Simulation summary

MACE-MPA-0 (machine-learned potential) predicts that TiCo6SiGe5 in P6mm ([0001] axis strained by +1.5%, remaining dimensions unchanged) has an E(ε) − E(0) of 3.388 meV atom⁻¹ and an axial stress under uniaxial loading (tensile positive) of 5.453 GPa. EAM (force field) predicts that Zr2Ni in I4/mcm (+1.2% biaxial strain in the (001) plane) has an E(ε) − E(0) of 2.342 meV atom⁻¹ and an average in-plane normal stress (+ tensile, − compressive) of 1.720 GPa. PET-OMat-S+D3(BJ) (machine-learned potential) predicts that ZnMgO2 in Cm (+1.5% biaxial strain parallel to (001)) has an E(ε) − E(0) of 2.969 meV atom⁻¹ and an average in-plane normal stress (+ tensile, − compressive) of 2.601 GPa. PET-MAD-S 1.6 (machine-learned potential) gives AuK2As in Cmcm ((001) biaxial strain, ε∥ = +2%, ε⊥ = 0) an E(ε) − E(0) of 4.004 meV atom⁻¹ and an average in-plane normal stress (+ tensile, − compressive) of 1.004 GPa. PET-OMat-S (machine-learned potential) gives SnGeSi2O8 in P1 (+0.8% [001] uniaxial strain) an E(ε) − E(0) of 0.318 meV atom⁻¹ and an axial stress under uniaxial loading (tensile positive) of 0.739 GPa. PET-OMat-S (machine-learned potential) gives Ba2SnTiO6 in P4/mmm (+4.5% shear strain between [100] and [001]) an E(ε) − E(0) of 8.932 meV atom⁻¹ and a τ of 4.591 GPa. DFT-PBEsol predicts that Mg2SnSiO6 in R3 (+3% uniaxial strain along [0001], other dimensions held) has an E(ε) − E(0) of 6.717 meV atom⁻¹ and an axial stress under uniaxial loading (tensile positive) of 7.429 GPa. DFT-PBE predicts that AlGaAsSb in R3m (+2% biaxial strain parallel to (0001)) has an E(ε) − E(0) of 7.816 meV atom⁻¹ and an average in-plane normal stress (+ tensile, − compressive) of 2.337 GPa.